First-principles data

* SiGe (space group Cm), -0.8% biaxial strain in the (010) plane: MACE-MPA-0 (machine-learned potential) lowest optical phonon frequency at Γ (imaginary shown as negative) 99.36 cm⁻¹
* Ga2TeSe (space group P-6m2), P = 4 GPa: rVV10 lowest optical phonon frequency at Γ (imaginary shown as negative) 32.64 cm⁻¹
* NbN (space group I4_1md), -1.5% equibiaxial strain in (001): PET-OMAD-S (machine-learned potential) lowest optical phonon frequency at Γ (imaginary shown as negative) 221.0 cm⁻¹
* LuCu2Li (space group Fm-3m), lattice fixed to that of LuCu2In: vdW-DF-cx lowest optical phonon frequency at Γ (imaginary shown as negative) 86.13 cm⁻¹
* Ca3ZrHf2O9 (space group P4/mmm): DFT-PBEsol lowest optical phonon frequency at Γ (imaginary shown as negative) -172.6 cm⁻¹
* MgHg2SeTe2 (space group P3m1): PET-MAD-S 1.6 (machine-learned potential) lowest optical phonon frequency at Γ (imaginary shown as negative) 10.84 cm⁻¹
* GeSi5 (space group P3m1), P = 3 GPa: GFN1-xTB (tight binding) lowest optical phonon frequency at Γ (imaginary shown as negative) 50.12 cm⁻¹
* Mg2Bi (space group I4/mmm): DFT (LDA) lowest optical phonon frequency at Γ (imaginary shown as negative) 59.32 cm⁻¹
* HfSnSO (space group P3m1): DFT-PBEsol lowest optical phonon frequency at Γ (imaginary shown as negative) -55.07 cm⁻¹
* Cu3Au-type TiPt3: DFT-PBEsol lowest optical phonon frequency at Γ (imaginary shown as negative) 106.6 cm⁻¹
* MgCd2HgS4 (space group Cm): MACE-MPA-0+D3(BJ) (machine-learned potential) lowest optical phonon frequency at Γ (imaginary shown as negative) 27.26 cm⁻¹
* hcp Pd (space group P63/mmc): PET-OMat-S (machine-learned potential) lowest optical phonon frequency at Γ (imaginary shown as negative) 71.39 cm⁻¹